First-principles data

According to DFT-LDA, trigonal GeBi2Sb2Te7 (P-3m1) (remark: without LO-TO splitting) has a top zone-centre optical mode of 168 cm⁻¹.